Calculated properties

Formula, Symmetry, Case, Functional, Result
orthorhombic GeS, Pnma, +1.8% shear strain between [010] and [001], r2SCAN+rVV10, mean nearest-neighbor separation 2.416 Å; shortest S nearest-neighbour distance 2.416 Å; longest S–neighbour distance in the first coordination sphere 2.435 Å
Sr2CuO2Cl2, I4/mmm, "+3% uniaxial strain along [110], other dimensions held", DFT (r2SCAN), mean nearest-neighbor separation 2.432 Å; shortest Cu nearest-neighbour distance 2.011 Å; longest Cu–neighbour distance in the first coordination sphere 2.011 Å
ScZr2Au3Al3, #38, "+2% biaxial strain in the (001) plane, other dimensions held", DFT (r2SCAN), mean nearest-neighbor separation 2.732 Å; shortest Zr nearest-neighbour distance 2.908 Å; longest Zr–neighbour distance in the first coordination sphere 3.602 Å
Cd3Al2P4, #15, on the lattice of Ca3Al2P4, DFT (r2SCAN), mean nearest-neighbor separation 2.479 Å; mean first-shell distance ⟨R⟩ for the Cd site 3.141 Å
Ga2B4N5P, #156, on the lattice of Al2B4N5P, rev-vdW-DF2, mean nearest-neighbor separation 1.752 Å; mean first-shell distance ⟨R⟩ for the Ga site 2.470 Å
C4H16B5NO11, P1, "+1.5% biaxial strain in the (001) plane, other dimensions held", HSE06+D3, mean nearest-neighbor separation 1.150 Å; shortest B nearest-neighbour distance 1.352 Å; longest B–neighbour distance in the first coordination sphere 1.481 Å
Nb3Ru6AlNi2, #71, on the lattice of Nb3Ru6Ti2Al, DFT (r2SCAN), mean nearest-neighbor separation 2.659 Å; average distance from the Ni site to its 8 nearest neighbors 2.705 Å
Zr2IrCo, #166, +2.25% shear strain between [110] and [001], DFT-PBEsol, mean nearest-neighbor separation 2.757 Å; shortest Co nearest-neighbour distance 2.754 Å; longest Co–neighbour distance in the first coordination sphere 2.819 Å
Mn6GaGe, P4/mmm, "+2% biaxial strain in the (100) plane, other dimensions held", DFT (r2SCAN), mean nearest-neighbor separation 2.670 Å; shortest Ge nearest-neighbour distance 2.689 Å; longest Ge–neighbour distance in the first coordination sphere 2.720 Å
CrAu3, #194, spins up-up-down-down, DFT-PBEsol, mean nearest-neighbor separation 2.819 Å
ZrIrAl, #189, on the lattice of ZrIrSn, DFT (r2SCAN), mean nearest-neighbor separation 2.753 Å; average distance from the Al site to its 4 nearest neighbors 2.705 Å
Au2ZnIn3, #224, on the lattice of Au2Al3Zn, DFT (r2SCAN), mean nearest-neighbor separation 2.605 Å; average distance from the In site to its 4 nearest neighbors 2.605 Å
KLiNb2S6, #146, "+3% biaxial strain in the (10-10) plane, other dimensions held", DFT (r2SCAN), mean nearest-neighbor separation 2.458 Å; shortest K nearest-neighbour distance 3.323 Å; longest K–neighbour distance in the first coordination sphere 3.381 Å
Ta2Mo2S7Te, #156, "+1% uniaxial strain along [1-100], other dimensions held", r2SCAN+D3(BJ), mean nearest-neighbor separation 2.464 Å; shortest Mo nearest-neighbour distance 2.406 Å; longest Mo–neighbour distance in the first coordination sphere 2.708 Å
La2Co4InGa3, #115, "+1% uniaxial strain along [001], other dimensions held", DFT (r2SCAN), mean nearest-neighbor separation 2.590 Å; shortest La nearest-neighbour distance 3.151 Å; longest La–neighbour distance in the first coordination sphere 3.489 Å
Cs3ScF6, #225, on the lattice of Rb3ScF6, hybrid DFT (HSE06), mean nearest-neighbor separation 2.325 Å; mean first-shell distance ⟨R⟩ for the Cs site 3.188 Å